{"compound": "sodium iodide", "space_group": "P6₃/mmc", "method": "r2SCAN+rVV10", "E_f [eV/atom]": -1.46, "lab value": "NaI (Fm-3m): formation enthalpy -288 kJ/mol (298 K)"}
{"compound": "NiHfS₂", "space_group": "P3̄m1", "method": "r2SCAN+rVV10", "E_f [eV/atom]": -1.26}
{"compound": "ZrIBr", "space_group": "Pnma", "method": "rev-vdW-DF2", "E_f [eV/atom]": -1.14}
{"compound": "KCu3Te2", "space_group": "C2/m", "method": "DFT (r2SCAN)", "E_f [eV/atom]": -0.40}
{"compound": "SrLu2S4", "space_group": "Pnma", "method": "DFT (r2SCAN)", "E_f [eV/atom]": -2.41}
{"compound": "Ra₂Nb₂O₇", "space_group": "Cmc2₁", "method": "DFT (r2SCAN)", "E_f [eV/atom]": -3.10}
{"compound": "vanadium antimonate", "space_group": "P2₁/m", "method": "r2SCAN+rVV10", "E_f [eV/atom]": -2.09}
{"compound": "LuScIr", "space_group": "Pnma", "method": "DFT (r2SCAN)", "E_f [eV/atom]": -0.87}
{"compound": "RbLi₃TiSe₄", "space_group": "P4̄3m", "method": "r2SCAN+rVV10", "E_f [eV/atom]": -1.37}
{"compound": "SrRh₂BP", "space_group": "I4mm", "method": "r2SCAN+rVV10", "E_f [eV/atom]": -0.84}
{"compound": "Ti₄C₂H₃", "space_group": "P3m1", "method": "DFT (r2SCAN)", "E_f [eV/atom]": -0.82}
{"compound": "P₂TeO₇", "space_group": "P2₁/c", "method": "r2SCAN+rVV10", "E_f [eV/atom]": -1.93, "lab value": "P2TeO7 (phase not stated): formation enthalpy -1.9961 eV/atom (298 K)"}
{"compound": "NaLaSnSe₄", "space_group": "P2₁", "method": "DFT (r2SCAN)", "E_f [eV/atom]": -1.31}
{"compound": "Y2Au2Cd", "space_group": "P4/mbm", "method": "DFT (r2SCAN)", "E_f [eV/atom]": -0.82}
{"compound": "Tl2PtS2", "space_group": "Cmc21", "method": "r2SCAN+rVV10", "E_f [eV/atom]": -0.43}
{"compound": "ZrTaCAs", "space_group": "P-3m1", "method": "DFT (r2SCAN)", "E_f [eV/atom]": -0.94}